Formula  Symmetry  Functional  Remark  Result  observed
Y2FeCoGe4  P1  r2SCAN+rVV10  doubtful: it includes the strain energy of another functional's geometry  energy of formation -0.5 eV per atom  -
chalcopyrite CGSe  -  PBE0  -  calculated smallest direct gap 1.970 eV; median energy of the optical transitions 6.305 eV  band gap = 1.7 eV (chalcopyrite, 298 K)